When Zn substituting for Al (12-fold site) in NpAl4 (space group C2/c) (1 in 24) is calculated with DFT-PBEsol (remark: not the ground state), the density of electronic states g(E) within roughly 0.4 eV on either side of the Fermi level is 1.481 states/eV per atom, the electron spin polarization in an energy window around E_F is 68.70 %, the total spin magnetic moment of the cell is 24.54 μ_B and the maximum local spin moment is 3.451 μ_B.
When Fe substituting for Ni in SrNiGe3 (space group I4mm) (1 in 5) is calculated with DFT-r2SCAN, the substitution energy E_sub is 1.36 eV.